First-principles data

Crystal  Symmetry  Case  Theory  Remark  E_f [eV per atom]
CoPdAu2Sn4  C2/m  -  MACE-MPA-0 (machine-learned potential)  -  -0.24
NiN2S2  C2/m  -  HSE06+D3(BJ)  -  -0.22
AgAlSe2  Pna21  -  LDA  doubtful: it includes the strain energy of another functional's geometry  -0.56
Hf3Y3La  Amm2, no. 38  -  PET-OMAD-S (machine-learned potential)  -  0.16
Sn7MgO8  Amm2, no. 38  -  HSE06+D3(BJ)  doubtful: it includes the strain energy of another functional's geometry  -1.44
indium orthoniobate (InNbO4)  C2, no. 5  -  r2SCAN  -  -2.52
Hf2VS4Se2  C2/m  -  SevenNet-l3i5 (machine-learned potential)  doubtful: it includes the strain energy of another functional's geometry  -1.21
ordered Ti2Mo0.5W0.5Cr3  I4/mmm, no. 139  -  BEEF-vdW  -  0.04
Co3Ti4  P6_3/m, no. 176  -  MS-B86bl  doubtful: it includes the strain energy of another functional's geometry  -0.27
W3SeS  Cmcm, no. 63  -  HSE06  doubtful: it includes the strain energy of another functional's geometry  0.12
Ga2S2Te  R-3m, no. 166  freestanding sheet, 1 layer  LDA  doubtful: it includes the strain energy of another functional's geometry  -0.43
ordered In0.5Ga0.25Al0.25Te  C2, no. 5  -  vdW-DF2  doubtful: it includes the strain energy of another functional's geometry  -0.36